DFT results

[r2SCAN on HSE06 geometries] wurtzite GaN (space group P6_3mc), Sb incorporated on the N sublattice, charge +1, spin 1/2, about C1 symmetry, nucleus: Ga with 3 N at 1.89 to 1.91 Å and 1 Sb at 2.48 Å, 2.48 Å from the atom with the most spin (remark: the isotropic part lacks core polarization; in a test radical the isotropic part was over 25% off the all-electron value): isotropic ⁶⁹Ga hyperfine coupling a = -71.1 MHz, axial ⁶⁹Ga hyperfine coupling b (A∥ = a + 2b) = 40.8 MHz